Calculated properties

At the PBEsol level, Ba2FeNbO6 [P4/mmm] (-1% biaxial strain in the (001) plane) shows a mean atomic volume of 13.1 Å^3/atom.
At the SevenNet-l3i5 (machine-learned potential) level, orthorhombic ordered Ge₀.₂₅Si₀.₇₅ [Fmm2, orthorhombic] (-1% uniaxial strain along [001]) shows a lowest optical phonon frequency at Γ (imaginary shown as negative) of 152.2 cm-1.
According to MACE-MPA-0 (machine-learned potential), rhombohedral Hf₃Sn₃N₈ [R3̄m, rhombohedral] has a lowest optical phonon frequency at Γ (imaginary shown as negative) of 42.53 cm-1.
According to PBEsol, cubic Sn₂CoTaO₆ [Fm3̄m, cubic] has a mean atomic volume of 11.6 Å^3/atom.
At the PET-OMat-S (machine-learned potential) level, monoclinic ordered NiGe₀.₃₇₅Si₀.₆₂₅ [Pm, monoclinic] (-1.5% biaxial strain in the (001) plane) shows a mean atomic volume of 12.5 Å^3/atom.
According to PBEsol, rhombohedral Na₂Li₂OSe [R3m, rhombohedral] (at 6 GPa) has a mean atomic volume of 14.6 Å^3/atom.
At the optB88-vdW level, SnGeS2Se2 [P3m1] shows a mean atomic volume of 23.8 Å^3/atom.
According to PET-OMat-S (machine-learned potential), cubic MgAuSn [F4̄3m, cubic] (on the lattice of MgCuSn) has a bulk modulus B of 116 GPa.
At the PBEsol level, monoclinic Ta₃VO₁₀ [Pm, monoclinic] (at 2 GPa) shows a first-shell O bond distance (max.) of 2.170 angstrom and a relative volume variation of -1.305 %.
At the MACE-MPA-0 (machine-learned potential) level, hexagonal rhenium trioxide [P6₃22, hexagonal] (+1.5% biaxial strain in the (0001) plane) shows a total energy per atom referenced to zero strain of 4.272 meV per atom and an average in-plane stress (tensile positive) of 3.817 GPa.
At the PET-OMat-S (machine-learned potential) level, rhombohedral Al₄NPAs₂ [R3m, rhombohedral] shows a C44 of 35.82 GPa, a Poisson's ratio (Voigt–Reuss–Hill average) of 0.327, an empirical Vickers hardness estimate of 4.786 GPa, a speed of sound (longitudinal, polycrystalline) of 6.159 km s⁻¹, a transverse elastic wave velocity in the polycrystal of 3.126 km s⁻¹ and a Debye temperature from elastic constants of 388.4 K.
At the RPBE level, NbWTe4 [Cm] shows a near-Fermi-level density of states (DOS, window half-width ≈ 0.2 eV) of 0.533 states/eV per atom.
According to PBE, HfMo3N4 [C2/m] (+2.4% uniaxial strain along [100]) has a unit-cell parameter a of 12.76 angstrom, a lattice constant b of 2.919 angstrom, a length of lattice vector c of 5.018 angstrom, a theoretical density of 10.16 g/cm^3, an average nearest-neighbor distance of 2.197 angstrom and a smallest first-neighbour distance of molybdenum of 2.175 angstrom.
According to SevenNet-0+D3(BJ) (machine-learned potential), trigonal ordered In₀.₅Ga₀.₅Se₀.₇₅Te₀.₂₅ [P3m1, trigonal] (remark: without LO-TO splitting) has a top zone-centre optical mode of 247 cm-1.
According to PBE, orthorhombic Mg₂ScV [Pmmm, orthorhombic] (spins alternating (100) planes) has a magnetic moment of 0.00 μ_B/atom.
According to r²SCAN, tetragonal Y₂Ti₂O₅Te₂ [I4/mmm, tetragonal] (at 4 GPa) has a unit-cell parameter a of 3.822 angstrom, a length of lattice vector c of 25.76 angstrom, a theoretical density of 5.372 g/cm^3, an average nearest-neighbor distance of 2.192 angstrom and an average of the 14 shortest interatomic distances from the Te site of 3.462 angstrom.